First-principles data

Compound & Case & Theory & Remark & Average back-bond ICOHP to Ge before surface modification (bonds that stay intact, surface Ge that receives 1 added F) [eV] & Final-state average ICOHP of the unbroken back bonds to Ge of surface Ge atoms having 1 added F neighbours [eV] \\
\hline
initially bare Ge(100), with buckled dimers (p(2×2)), after adsorbing 3.1 HF per nm² & 1.28 nm² cell & r2SCAN+rVV10 & from a provisional projection & -4.59 & -5.14 \\